Simulation summary

## pristine MgO(100), ordered monolayer of the phosphonic acid C4H11O3P (R-PO(OH)2 → RPO3H* + H*, R = butyl, H* on a surface anion)
r2SCAN+rVV10 on rev-vdW-DF2 geometries results
remark: this kind of calculation missed its lab check; at one density or more, protons moved, so the layer isn't quite the equation's product; at one density or more, the molecules pull a cation off the surface, and may etch it
surface density that minimises the energy per adsorbed molecule (3.25, 3.79 and 4.55 compared): 4.55 molecules/nm²

## NiAl (space group Pm-3m), Sc migration by the vacancy mechanism, on Ni's site, paired with a vacancy of Ni
RPBE on r2SCAN geometries results
remark: the same calculation in r2SCAN missed its lab check; an upper bound
Ea for diffusion at constant cv: 2.27 eV

## hydroxylated (0001) slab of hexagonal La2O3 (OH coverage: 10.0 nm⁻²), Ti atom (in C4H13N2OTi; bonded to O and 2 N, and to 2 O of the surface) of the adsorbed product of the step O-Ti(NMe2)3* + H2O → O-Ti(NMe2)2(OH)* + HNMe2 (earlier: Ti(NMe2)4 binds at O-H and loses NMe2 as HNMe2), coverage 0.83 per nm²
r2SCAN ΔSCF on r2SCAN+rVV10 geometries results
remark: not checked against measurements; one of several forms of this termination; the surface is metastable, as it has a lower form; the product may have lower forms; a little less sure, as it converged slowly; less sure for a transition metal in a compound
core-level Ti 2p3/2 binding-energy shift (relative to Ti bonded to 4 N in gaseous Ti(NMe2)4): -0.67 eV
final-state (screening) part of the Ti 2p3/2 shift (relative to Ti bonded to 4 N in gaseous Ti(NMe2)4): -0.63 eV

## non-crystalline In-Ga oxide of metal composition In:Ga = 1:5, O atom (neighbours Ga at 1.86 Å (which has 4 O), Ga at 1.92 Å (5 O), In at 2.03 Å (5 O); 2.39 Å from the defect) at interstitial H (charge -1; as H on metal; nearest metals Ga at 1.6 Å, Ga at 2.1 Å, In at 2.9 Å, Ga at 3.0 Å and Ga at 3.0 Å)
LAK on r2SCAN geometries results
remark: such values missed their lab check; a learned potential made the glass; usually not the lowest form at this charge
¹⁷O C_Q: 6.39 MHz
asymmetry parameter of the nuclear quadrupole interaction: 0.33

## the reaction N2H4* → NH2NH* + H* on Rh(211) precovered with 2.8 CH2CHCH2 per nm², 1.07 nm² cell
rev-vdW-DF2 results
remark: not checked against measurements; the layer rearranges into a higher form than its reference, and a lower one may exist
ΔrE for separately adsorbed species: -0.20 eV

## hydrogen at an interstitial site near the junction of orthorhombic-phase HfO2(100) and amorphous Al2O3, 0.2 Å into the amorphous Al2O3 from interface 1, bonded to 1 O at charge +1, bonded to 2 Al at charge -1, Fermi level at the VBM of orthorhombic HfO2, against H2 molecules
HISS results
remark: one site in one model; not checked against measurements
formation energy for a defect charge of +1: -3.75 eV

## Ru(cyclo[CH2CHCHCHCHCH])(C6H6) adsorbed on Al/Ru-terminated RuAl(110)
RPBE//rev-vdW-DF2 results
remark: the same calculation in rev-vdW-DF2 missed its lab check; an adsorbate's ring lies on the surface, and has nearly left its metal
formation energy E_f with respect to solid ruthenium and gaseous CH4 and H2: 15.53 eV

## ZnGaInO₄ (space group P2/m, no. 10), Tc replacing Ga, Ga and Zn ordered in rows, charge +1, spin 3/2, about Cs symmetry, nucleus: Tc with 5 O at 1.89 to 2.09 Å, part of the defect and with the most spin
hybrid DFT (HSE06) results
Voronoi spin population of the atom: 2.333 electrons
Ns↑ − Ns↓ in the atom's PAW sphere: 0.009 electrons
Np↑ − Np↓ in the atom's PAW sphere: 0.013 electrons
integrated d spin density inside the atomic PAW sphere: 2.195 electrons
f-projected spin magnetization within the atom's PAW sphere: 0.002 electrons